Computed values

## Ca13 Ir2 (P-1)
DFT (r2SCAN) results
Ca–Ir nearest-neighbor distance: 2.75 Å
d_NN(Ca–Ca): 3.86 Å

## HfFeSi2 (Pnma)
DFT (r2SCAN) results
ε_2 at 0.5 eV excluding the intraband (Drude) term: 21
ε_2 at 0.75 eV excluding the intraband (Drude) term: 16
ε_2 at 1 eV excluding the intraband (Drude) term: 18
ε_2 at 1.25 eV excluding the intraband (Drude) term: 16
ε_2 at 1.5 eV excluding the intraband (Drude) term: 21
ε_2 at 2 eV excluding the intraband (Drude) term: 31

## B1 Ba1 Ge2 Ru2 (P4/mmm)
DFT (r2SCAN) results
remark: metallic, and in good metals electrons carry most of the heat
Pugh's ratio B/G: 1.39
longitudinal elastic wave velocity (v_l): 5.03 km/s
S-wave velocity V_S: 3.05 km/s
mean sound velocity v_m: 3.37 km/s
Debye temperature T_D: 379 K
minimum lattice thermal conductivity: 0.89 W/m·K

## Cs1 Rb1 S1 Se1 Si1 Te1 (C2/m)
r2SCAN+rVV10 shifted to the HSE06 gap results
direct optical absorption onset E_onset at 1 μm⁻¹: 3.28 eV
theoretical absorption threshold measured from the band-gap energy: 0.35 eV
direct optical absorption onset E_onset at 10 μm⁻¹: 3.91 eV
α at 589 nm (direct transitions only): 0.00 per μm
limiting efficiency of a 0.5-micrometre-thick solar cell based on the direct absorption spectrum: 2.2 %

## Hf1 N2 O1 Ti1 (I4mm)
DFT (r2SCAN) results
volume: 16 Å³ per atom

## Ca1 Sb2 Sr2 (P-3m1)
r2SCAN+rVV10 shifted to the HSE06 gap results
theoretical absorption threshold measured from the band-gap energy: 0.59 eV
direct optical absorption onset E_onset at 10 μm⁻¹: 1.88 eV
α at 589 nm (direct transitions only): 20 per μm
limiting efficiency of a 0.5-micrometre-thick solar cell based on the direct absorption spectrum: 17.3 %

## Pd5 Si2 (C2/c)
DFT (r2SCAN) results
formation energy: -0.6 eV/atom

## Sr2RhO3 (Immm)
DFT (r2SCAN) results
energy separation to the next valence band of the same spin: 0.02 eV

## cubic perovskite SrTaO3
DFT (r2SCAN) results
number of 5d electrons per tantalum atom in filled states: 2.9
normalized first moment of the occupied Ta 5d projected density of states about E_F: -6.04 eV
number of 2p electrons per oxygen atom in filled states: 5.1
normalized first moment of the occupied O 2p projected density of states about E_F: -6.90 eV

## Ca3CoRhO6 (P-1)
r2SCAN+U results
average QTAIM atomic volume of Ca: 11.4 Å³
average QTAIM atomic volume of Co: 10.3 Å³
average QTAIM atomic volume of Rh: 10.1 Å³
average QTAIM atomic volume of O: 12.7 Å³

## Ag1 Al2 Zr2 (P4/mbm)
DFT (r2SCAN) results
number of 4d electrons per zirconium atom in filled states: 3.1
normalized first moment of the occupied Zr 4d projected density of states about E_F: -1.73 eV
number of 4d electrons per silver atom in filled states: 9.7
normalized first moment of the occupied Ag 4d projected density of states about E_F: -5.51 eV
number of 3p electrons per aluminum atom in filled states: 2.4
normalized first moment of the occupied Al 3p projected density of states about E_F: -2.70 eV

## Al1 C2 Ti4 Zn1 (P-6m2)
DFT (r2SCAN) results
average QTAIM atomic volume of Ti: 10.1 Å³
average QTAIM atomic volume of Zn: 21.7 Å³
average QTAIM atomic volume of Al: 22.4 Å³
average QTAIM atomic volume of C: 13.0 Å³